First-principles data

3C-SiC (F-43m), Hf on Si's site / hybrid DFT (HSE06) / stable dopant charge state q (the only one): 0.00 e
S adsorbed on clean Ru(0001), coverage 7.9 nm⁻², reaction 1/2 S2(g) → S(surface), surface unit cell of 0.76 nm² / RPBE//r2SCAN+rVV10 (remark: r2SCAN+rVV10 missed its lab check) / mean energy change of the reaction on going from zero to this coverage: -2.41 eV / avg. reaction energy, initial coverage 5.3 nm⁻², final coverage as stated: -1.73 eV
tetragonal (P42/nmc) HfO2 with Al on 6.25% of the cation sites and Ta on 6.25% of the cation sites, clamped to the polar phase's (001) plane at -2% biaxial strain, in its own lowest orientation, one quasi-random Hf28Al2Ta2O64 cell / r2SCAN+rVV10 (remark: the tetragonal cell is distorted, and is tetragonal only on average) / effective CN of O: 3.1 / mean interatomic distance from O to its bonded neighbors: 2.081 angstrom
alpha-quartz SiO2 (P3221), C on Si's site next to Mg on Si's site, charge -1, spin 1/2, about C1 symmetry, nucleus: C with 3 O at 1.21 to 1.32 Å, part of the defect, 2.55 Å from the atom with the most spin / r2SCAN on HSE06 geometries (remark: in a test radical the isotropic part was over 25% off the all-electron value) / ¹³C isotropic hyperfine parameter a_iso: -0.26 MHz / ¹³C anisotropic hyperfine parameter b (A∥ = a + 2b): 0.91 MHz
delta-Ni3Sb, axes labelled so that a is shorter than b / RPBE (remark: not checked against measurements) / ballistic conductance per unit area across the (111) plane: 0.843 ×10¹⁵ S/m² / direction-averaged specific Sharvin conductance: 0.816 ×10¹⁵ S/m²
conversion of H2O* and I* into HI* and OH* over the silicon-terminated (10-11) facet of hexagonal MoSi2 / harmonic transition-state theory on rev-vdW-DF2 (remark: this method missed its lab check on barriers; the surface itself rearranges) / log10(k_f/s⁻¹) at 200 °C, per site at unit coverages: 6.0 / log10(k_f/s⁻¹) at 300 °C, per site at unit coverages: 7.1 / log10(k_f/s⁻¹) at 400 °C, per site at unit coverages: 7.9
cobalt disilicide (Fm-3m), migration of the Ta interstitial / DFT (r2SCAN) / Bader atomic charge of tantalum in the transition-state configuration: 0.88 e / m_Ta at the TS: 0.0 Bohr magnetons / V_rel (saddle point): 16.7 Å^3 / shortest Ta-Si interatomic distance at the saddle point: 2.39 angstrom / shortest Ta-Co interatomic distance at the saddle point: 2.82 angstrom
ligand redistribution MoF6(g) + Al(C2H5)3(g) → Mo(C2H5)F5(g) + Al(C2H5)2F(g) / ωB97X-D3(BJ) / entropy change of the reaction at 298 K and 1 bar: 25.8 J/(mol K) / change in zero-point energy on reaction: 5.5 kJ mol⁻¹
bare cubic TaN(100), distorted, surface Ta atom (bonded to 5 N, and to N of the adsorbate; 0.6 Å below the adsorbate-free surface's top heavy atom) beside reacted N2O (split into N2 (on Ta) and O (on Ta)), coverage 0.65 per nm² / r2SCAN+rVV10 (remark: the thin slab distorts; the surface is metastable, as it has a lower form; other products may be lower) / smallest bonded Ta–N distance: 2.22 angstrom / maximum bond distance r_max(Ta–N): 2.29 angstrom / d(Ta–N_ads): 2.12 angstrom
gas-phase reaction MoF5(NH2) → MoF5 + NH2 / PBE0-D3(BJ) (remark: not checked against measurements) / bond strength as the dissociation enthalpy at T = 298 K: 212.1 kJ mol⁻¹ / entropy change of the reaction at 298 K and 1 bar: 179 J/(mol K)
rutile germanium(IV) oxide (P42/mnm), Sn dopant on a Ge site, direction-averaged value for charge-neutral defects / PBEsol (partly with r2SCAN force constants) + T-matrix and Boltzmann transport (remark: the same calculation in r2SCAN missed its lab check) / lattice contribution to the thermal conductivity at 300 K with 1 × 10¹⁷ defects per cm³: 44.9 W/m-K / lattice thermal conductivity κ_L (300 K, 1e18 defects/cm³): 44.9 W/m-K / 300 K lattice thermal conductivity at a defect density of 1E19 cm-3: 44.1 W/m-K / κ_ph (T = 300 K, N_def = 1 × 10²⁰ cm⁻³): 39.1 W/m-K / lattice part of the thermal conductivity at 300 K with 1 × 10²¹ defects per cm³: 24.4 W/m-K
In-site-doped In2O3 (Ia-3) with [Hf]/([Hf] + [In]) = 3.12% (9.5×10²⁰ cm⁻³), periodically repeated neutral dopants, site with 6 O neighbors and point symmetry 2, r2SCAN lattice constants of the pristine host, no SOC / TASK on r2SCAN geometries (remark: not checked against measurements; another form is close in energy, and other methods may prefer it) / number of free electrons per dopant atom: 1
sinoite (disilicon dinitride oxide), Mo dopant on a Si site / DD-RSH-CAM (remark: the carriers may be the host's own; a charge may not be stable; a further charge may be stable) / lowest value of q among the stable charge states: -4 e
Li2PtH2 (Immm), crystal structure from r²SCAN, cell edges a, b, c in order of increasing length / r2SCAN+SOC + Boltzmann transport with a constant relaxation time (remark: the same calculation in r2SCAN missed its lab check on Hall coefficients for a constant mean free path; the mean Hall coefficient's sign depends on the scattering that is assumed; so anisotropic that a polycrystal's value can lie far from the mean; numerically unsure, as it hardly conducts in one direction) / ordinary R_H at 295 K (H ∥ a, low-field limit, negative if electron-like): -0.243 ×10⁻¹⁰ m³/C / low-field ordinary Hall constant at 295 K for a field applied along the b direction (positive if hole-like): 6.32 ×10⁻¹⁰ m³/C / R_H (ordinary, B → 0, B ∥ c, T = 295 K, negative if electron-like): -0.557 ×10⁻¹⁰ m³/C / direction-averaged ordinary low-field Hall coefficient R_H at 295 K (negative for electrons): 1.84 ×10⁻¹⁰ m³/C
first intermediate in the cleavage of the Si–O bond of the SiO2 cluster model SiF3-OSiH3 by H2SO4 in aqueous solution, 3 further explicit waters, etchant at 1 mol/L, its parts already together, associative path; at this point: adduct / ωB97M-V/SMD//B3LYP-D4 / Si(central)–O(leaving) Wiberg index: 0.67 / central Si atomic charge (IAO): 2.01 e / leaving O atom charge (IAO): -1.01 e
the reaction MoHI3* → MoI3* + H* on Mo(110) / optB88-vdW//rev-vdW-DF2 (remark: the same calculation in rev-vdW-DF2 missed its lab check) / transition-state energy relative to the adsorbed reactant: 0.34 eV
amorphous Ga-Zn-O with Ga:Zn = 1:1, O atom (bonded to 2 Ga and 2 Zn; 3.47 Å from the defect) at an O vacancy holding one H (charge +1; as H on metal; the missing O was bonded to 2 Ga and 2 Zn; nearest metals Zn at 1.6 Å, Zn at 1.9 Å, Ga at 3.1 Å, Zn at 3.1 Å and Ga at 3.2 Å) / DFT (r2SCAN) (remark: such values missed their lab check; a learned potential made the glass; includes a lasting rearrangement of the glass) / nuclear quadrupole coupling constant C_Q of ¹⁷O: -3.39 MHz / asymmetry η_Q of the quadrupole coupling tensor: 0.53
metallic silver (Fm-3m), fully relaxed (110)[1-10] shear deformation / DFT (r2SCAN) / volumetric strain at a shear strain of 17.5%: 0.5 % / volumetric strain at a shear strain of 21%: 0.6 %
the Al-rich antiphase boundary on (1 0 0) with displacement vector 1/2[1 -1 1] in CsCl-type ScAl / PBEsol + Landauer transport (remark: the same calculation in r2SCAN missed its lab check on pure metals' clean boundaries; without spin, though a magnetic state lies lower) / AR: 2.16 fΩ m² / electron reflection coefficient R (mean): 44.8 % / Landauer conductance divided by cross-sectional area: 0.2077 ×10¹⁵ S/m²
YAG (yttrium aluminium garnet), Si dopant on an Al site, Wyckoff position 24d, coordinated by 4 O at an average distance of 1.77 Å / DD-RSH-CAM (remark: this method missed its lab check on levels) / zero-phonon line for hole capture in charge state 0: 7.27 eV / E_rel (h⁺ capture at q = 0): 1.09 eV / mean phonon energy ħω for hole capture at q = 0: 64 meV / lower bound on the electron–phonon coupling strength (Huang–Rhys S) for hole capture at defect charge 0: 17.1 / classical barrier for nonradiative hole capture in charge state 0: 8.78 eV / luminescence peak if a centre of charge 0 captures a hole radiatively: 6.19 eV
Ni_3/ML-MoS2 (ML = monolayer), putative global minimum, unreacted with the surface / DFT (PBEsol) (remark: the same calculation in r2SCAN+rVV10 missed its lab check) / E_b/n relative to isolated adatoms (positive = attractive): 0.10 eV / ΔE for detaching one adatom to infinite separation on the surface: 0.23 eV / formation energy per atom with respect to bulk metal: 1.32 eV / per-atom atomisation energy of the adsorbed cluster into gas-phase atoms, leaving the clean slab: 4.14 eV
aqueous cleavage of the Si-O bond of Si(OH)3-OH by H2O2 (keeping its O-O bond), 3 additional explicit water molecules, 1 M etchant, associative mechanism / ωB97M-V/SMD//B3LYP-D4 (remark: this method missed its lab check) / ΔE_el of the Si–O bond-breaking transition state TS3 vs. separated reactants: 4.1 kJ mol⁻¹ / electronic energy of the product complex relative to the isolated reactants: -23.9 kJ mol⁻¹
intermediate of the gas-phase silylation IrCp(CO)2 + SiH4 → Ir(SiH3)(CO)2 + CpH, singlet state, reacting bonds present: old Ir–C and new Ir–Si only / ωB97X-D3(BJ) / distance between the Ir and C atoms whose bond is broken in the reaction: 2.21 angstrom / Ir-C MBO (bond broken on reaction): 1.12 / distance between the H and Si atoms whose bond is broken in the reaction: 2.54 angstrom / H-Si MBO (bond broken on reaction): 0.08 / iridium–silicon distance for the bond that the reaction forms: 2.34 angstrom / Mayer bond order (MBO) of the Ir–Si bond created during the reaction: 0.94
amorphous Al2O3 surface bearing 7.2 OH groups per nm², reaction Ru(tmm)(CO)3 → Ru(tmm)(CO)2* + CO (Ru(tmm)(CO)3 = tricarbonyl(trimethylenemethane)ruthenium) at a full inhibitor layer of (dimethylamino)trimethylsilane (bound by SiMe3(NMe2) + H* → SiC3H9* + C2H7N; 2.7 per nm²), less one molecule per cell,, 1.11 nm² slab cell, gas phase at 10 Pa / transition-state theory on ωB97M-V//r2SCAN+rVV10 (remark: not checked against measurements; one patch of a glass that a learned potential made; the slab has a lower form; with estimated vibrations) / log10 of the net rate per site in s⁻¹ at 150 °C, ignoring competing reactions: -9.2 / log10 of the net rate per site in s⁻¹ at 250 °C, ignoring competing reactions: -7.6 / log10 of the net rate per site in s⁻¹ at 350 °C, ignoring competing reactions: -6.4
La substituting for Zr paired with an O vacancy at the 180° domain wall on (010) in polar orthorhombic (Pca2₁) ZrO2, X_2^- mode changes sign across the DW, polar layers unshifted (locally Pbca), q = +1, pair at (0, 0, 0) and (0.25, -0.25, 0.25) in the nonpolar reference cell, O_3c site, 1 pair/54 Å² of DW, DW motion by O shifts across the cation plane / PBEsol on r2SCAN+rVV10 geometries (remark: not checked against measurements; the defect's form is only metastable; uncorrected for its images' field, which can attract the wall) / energy barrier for the domain wall to step through the defect in the easier direction: 0.640 eV / domain-wall step barrier through the defect, harder direction: 0.794 eV / overall energy barrier for the domain wall to pass the defect, easier direction: 0.797 eV / overall energy barrier for the domain wall to pass the defect, harder direction: 0.863 eV
gas-phase ion-pair formation e⁻ + IrCp(NMe3) → IrCp⁻ + NMe3⁺ + e⁻ / ωB97M-V//ωB97X-D3(BJ) (remark: not checked against measurements) / reaction threshold energy from thermochemistry at 0 K: 8.42 eV
wz-GaN with a cation-site Lu concentration of 8.33%, (0001) thin film, in-plane biaxial strain 0%, one Ga44Lu4N48 quasirandom supercell, homogeneous ferroelectric switching along the path through the planar h-BN-like configuration / DFT (r2SCAN) (remark: not checked against measurements) / ferroelectric switching energy barrier: 507.6 meV per formula unit / end-point energy difference of the switching path (final minus initial) at fixed dopant arrangement: 0.1 meV per formula unit / P_sp (half the switching charge along c): 128.2 μC/cm2
bixbyite diindium trioxide (Ia-3), Fe dopant on an In site, charge +1, spin 2, on the In site with 6 O at a mean 2.19 Å, about C2 symmetry, nucleus: Fe with 6 O at 1.87 to 2.15 Å, part of the defect and with the most spin / hybrid DFT (HSE06) (remark: transition-metal guests' couplings missed their lab check; the orbital term is left out, and may be large) / principal component of the ⁵⁷Fe hyperfine tensor (smallest in absolute value): -9.75 MHz / intermediate-magnitude eigenvalue of the iron-57 hyperfine A-tensor: -17.0 MHz / largest-magnitude principal value of the ⁵⁷Fe hyperfine tensor: -17.5 MHz / ⁵⁷Fe Fermi contact hyperfine term due to core spin polarization: -32.6 MHz
an isolated pair of neutral O and Te atoms, lowest electronic state found, relative to the separate atoms / scalar-relativistic PBE0 (remark: not checked against measurements) / interatomic potential at 0.2 Å: 7698.3 eV / interatomic potential at 0.25 Å: 4746.0 eV / interatomic potential at 0.3 Å: 3121.8 eV / interatomic potential at 0.35 Å: 2173.8 eV / interatomic potential at 0.4 Å: 1570.0 eV / interatomic potential at 0.45 Å: 1148.0 eV
the third transition state in the aqueous cleavage of the Si-N bond of Si(OH)3-N(SiH3)2 (a cluster model of silicon nitride) by NH2OH (by its O), 3 further explicit waters, etchant at 1 mol/L, associative path; at this point: Si-N breaks / B3LYP-D4/C-PCM / Si–N distance to the leaving group: 2.317 angstrom / modulus of the imaginary frequency ω_i: 134 cm^-1
amorphous phase of In-Ga-Zn-O with 1:4:1 cation stoichiometry, In atom (with a share of the trapped electrons; neighbours O at 2.11, 2.14, 2.15, 2.31 and 2.51 Å; nearest metal In at 2.92 Å; 2.91 Å from the defect) at interstitial H (charge -1; as a hydroxyl; nearest metals Ga at 2.4 Å, Zn at 2.6 Å, In at 2.8 Å, In at 2.9 Å and Ga at 3.2 Å) / DFT (r2SCAN) (remark: a learned potential made the glass; metals trap two of the electrons, and in HSE06 such forms are almost never as stable as charge +1) / increase in s-electron count within the atomic sphere relative to the same atom without the defect: 0.06
aluminium nitride, Hg dopant on an Al site, N↑ − N↓ equivalent to 2 μB at q = +1 and 1 μB at q = 0 / hybrid DFT (HSE06) (remark: from an extrapolated curve; such barriers missed their lab check, and real ones can be far lower) / classical h⁺ capture barrier (CCD curve crossing, q_initial = 0): 0.00 eV